DFT results

Task: estimate the r2SCAN on r2SCAN+rVV10 geometries result for a Cl atom (bonded to Hf of the surface; accepting an H bond from N) of reacted Cl2 (split into Cl (on Hf) and Cl (on N)) on aminated monoclinic HfO2(001), with 3.8 bridging NH2 and 3.8 bridging OH per nm² (coverage 0.95 per nm²) (remark: the surface is metastable, as it has a lower form; other products may be lower).
Answer: initial-state Bader charge of Cl (no core hole) -0.72 e, Bader charge of Cl with the core hole (hole charge included) 0.04 e and increase in the adsorbate's Bader electron population with the core hole (an overestimate of the charge transfer) 0.21